First-principles data

SiF3 adsorbed on Ru/Si-terminated CsCl-type RuSi(110) precovered with 12.3 F per nm², 0.97 nm² surface supercell by rev-vdW-DF2 (remark: the surface itself rearranges; the layer rearranges into a lower form than its reference; an adsorbed state may be short-lived; the layer has a lower arrangement that the search missed; may include a further rebuilding of the surface) → shortest Si–Ru bond length between adsorbate and surface 2.45 Å, maximum F-Si bond length within the adsorbate 1.63 Å